compound, case, method, remark, result
amorphous InGaZnO4 with 6.9 OH/nm², "band of the O-H stretch of weakly hydrogen-bonded OH bonded to two Zn (one mode per cell) at the reacting site after the step O-H* + SiH3(NiPr2) → O-SiH3* + HNiPr2, 1.2 nm² cell", PBEsol, "not checked against measurements; one small patch, and a learned potential made the glass; the product may have lower forms; rough, from few k-points", "integrated IR absorption intensity per cell, summed over both in-plane polarisations 410 km/mol"
β-phase Si3N4 (0001) surface with areal densities of 6.0 NH2/nm² and 6.0 NH/nm², "band of the bend of NH bonded to Mo and N (mixed with the rock of NH2 bonded to N; the higher in wavenumber of 2 such; one mode per cell) at the reacting site after the step N-MoF5* + N2H4 → N-MoF4(NHNH2)* + HF (earlier: MoF6 binds at N-H and loses F as HF; one surface proton had also moved), 1.5 nm² cell", PBEsol, "not checked against measurements; the product may have lower forms; rough, from few k-points", "integrated IR absorption intensity per cell, summed over both in-plane polarisations 0.7 km/mol"
α-cristobalite SiO2(101) with 4.9 single silanols per nm², "band of the antisymmetric Si-O stretch of O bonded to two Si (one mode per cell) at the reacting site before the step O-SiMe3* + SiH(NMe2)3 → O-SiH(NMe2)2* + SiMe3(NMe2) (earlier: SiMe3(NMe2) binds at O-H and loses NMe2 as HNMe2), 1.6 nm² cell", PBEsol, "not checked against measurements; rough, from few k-points", "integrated IR absorption intensity per cell, summed over both in-plane polarisations 14 km/mol"
(0001)-oriented α-Al2O3 with a hydroxylated surface (15.3 bridging OH sites/nm²), "band of the symmetric Si-C stretch of CH3 bonded to Si (one mode per cell) at the reacting site after the step O-H* + O-SiMe2(NMe2)* → (O)2SiMe2* + HNMe2 (earlier: SiMe2(NMe2)2 binds at O-H and loses NMe2 as HNMe2), 1.4 nm² cell", rev-vdW-DF2, not checked against measurements; the product may have lower forms, "integrated IR absorption intensity per cell, polarised along the surface normal 0.0 km/mol"